Calculated properties

crystal & system & theory & remark & IR intensity per cell with the field normal to the surface [km/mol] \\
\hline
amorphous SiO$_{2}$ slab bearing 4.1 OH per square nanometer of surface & band of the torsion of OH bonded to Si (one mode per cell) at the reacting site before the step O-H* + O-Ru(EtCp)* → (O)2Ru* + EtCpH (earlier: Ru(EtCp)(dmpd) binds at O-H and loses dmpd as Hdmpd; dmpd = 2,4-dimethylpentadienyl), 1.5 nm² cell & rev-vdW-DF2 & not checked against measurements; one small patch, and a learned potential made the glass & 0.1 \\